bare amorphous InGaZnO4, surface Zn atom (bonded to 3 O, and to As of the adsorbate; 1.6 Å below the adsorbate-free surface's top heavy atom) beside intact adsorbed AsH3, coverage 0.86 per nm² | r²SCAN ΔSCF on r²SCAN+rVV10 geometries (remark: its lab check passed, but had no case like this; one small patch, and a learned potential made the glass) | ΔE_B(Zn 2p3/2) relative to the substrate line 0.53 eV | Zn 2p3/2 initial-state shift vs. the substrate line 0.67 eV | core-hole screening contribution to the Zn 2p3/2 BE shift relative to the substrate signal -0.14 eV
clean (10-10) surface of wurtzite ZnO, surface Zn atom (bonded to 3 O, and to N of the adsorbate; 0.2 Å above the adsorbate-free surface's top heavy atom) beside the adsorbed product of the step Hf(NMe2)3* → Hf(NMe2)2* + NMe2* (earlier: Hf(NMe2)4 dissociates at its bond to NMe2), coverage 0.75 per nm² | HSE06 ΔSCF on r²SCAN+rVV10 geometries (remark: its lab check passed, but had no case like this; the product may have lower forms) | ΔE_B(Zn 2p3/2) relative to the substrate line 0.88 eV